## removal of one chlorine atom from an isolated CoCl2 molecule to leave CoCl
B2GP-PLYP-D3(BJ)//ωB97X-D3(BJ) results
remark: not checked against measurements; spin-contaminated; an electronic state is unsure
bond dissociation energy at 0 K: 4.59 eV

## gas-phase dissociation TiCl4(PMe3) → TiCl3(PMe3) + Cl
r²SCAN-D4//ωB97X-D3(BJ) results
remark: not checked against measurements
bond dissociation energy at 0 K: 3.58 eV

## gas-phase fragmentation of Cr(OH) into atomic chromium and OH
r²SCAN-D4//ωB97X-D3(BJ) results
remark: not checked against measurements
bond dissociation energy at 0 K: 3.61 eV

## MnCl(CO) + CO dissociation channel of the isolated MnCl(CO)2 molecule
PBE0-D3(BJ)//ωB97X-D3(BJ) results
remark: not checked against measurements
bond dissociation energy at 0 K: 0.73 eV

## loss of the allyl radical from gaseous Ir(C3H5)
CCSD(T)//ωB97X-D3(BJ) results
remark: not checked against measurements; some of this molecule's thresholds have a large triples correction; includes a large, rough spin-orbit shift
bond dissociation energy at 0 K: 3.27 eV

## the gas-phase dissociation AlCl(OiPr) → Al(OiPr) + Cl
ωB97M-V//ωB97X-D3(BJ) results
remark: not checked against measurements
bond dissociation energy at 0 K: 2.82 eV

## gas-phase dissociation PMe2(NEt2) → PMe2 + NEt2
r²SCAN-D4//ωB97X-D3(BJ) results
remark: not checked against measurements
bond dissociation energy at 0 K: 2.56 eV

## removal of one oxygen atom from an isolated SiOI2 molecule to leave SiI2
PBE0-D3(BJ)//ωB97X-D3(BJ) results
remark: not checked against measurements
bond dissociation energy at 0 K: 5.36 eV